GGA-PBEsol predicts that Ga2O3 (space group C2/m) (isostructural with β-Ga2O3, b < c < a setting, β = 104°, [001] compressive loading, remaining stresses relaxed to zero) (remark: past the first instability in r2SCAN) has a true compressive stress at 24% compression of 84.8 GPa, a true compressive stress at 26% compression of 98.2 GPa, a true compressive stress at 27% compression of 101.5 GPa, a true compressive stress at 28% compression of 101.5 GPa, a true compressive stress at 28.5% compression of 101.7 GPa and a true compressive stress at 29% compression of 103.1 GPa.
RPBE predicts that AsB (space group F-43m) (under uniaxial compression along [110], all other stress components relaxed) has a true compressive stress at 12% compression of 48.5 GPa, a true compressive stress at 14% compression of 57.6 GPa, a true compressive stress at 16% compression of 66.6 GPa, a true compressive stress at 18% compression of 71.6 GPa and a true compressive stress at 20% compression of 69.7 GPa.